Within r2SCAN+rVV10, WMo3S8 (Pmm2) (+3% biaxial strain in the (010) plane, other dimensions held) is found to have a calculated minimum direct band gap of 1.177 eV.
BiScSTe2 (R3m) was studied in GW (G0W0 from PBE), where its calculated minimum direct band gap equals 0.904 eV.
2H-silver gallate (P63/mmc) (-1.2% biaxial strain in the (0001) plane) was studied in GW (G0W0 from PBE), where its calculated minimum direct band gap equals 2.789 eV. In the lab, unstrained AgGaO2 (β, cristobalite structure, Pna21) shows a band gap of 2.18 eV.
Within GW (G0W0 from PBE), SnTiBa2O6 (Fm-3m) is found to have a calculated minimum direct band gap of 4.795 eV.
H2CdSiO4 (Pm) was studied in PBE, where its calculated minimum direct band gap equals 2.614 eV.
Within r2SCAN, Sc2YInO6 (R3) (+1.5% biaxial strain in the (0001) plane, other dimensions held) is found to have a calculated minimum direct band gap of 4.074 eV.
Ga6Al2TeSe7 (P3m1) (+1% biaxial strain in the (10-10) plane, other dimensions held) was studied in LDA, where its calculated minimum direct band gap equals 0.409 eV.
Within GW (G0W0 from PBEsol), zinc(II) oxide (+1.2% uniaxial strain along [0001]) is found to have a calculated minimum direct band gap of 1.830 eV. As measured, unstrained ZnO (wurtzite, P63mc) has a band gap of 3.2 eV.
Within HSEsol, Zr3SrBa2O9 (Pmm2) is found to have a calculated minimum direct band gap of 5.023 eV.
HfTi3O8 (C222) (at 16 GPa) was studied in PBEsol, where its calculated minimum direct band gap equals 2.107 eV.
TaLi2SbO6 (R3) was studied in GW (G0W0 from PBE), where its calculated minimum direct band gap equals 5.091 eV.
Within GW (G0W0 from PBE), VAlC2 (R3m) is found to have a calculated minimum direct band gap of 2.133 eV.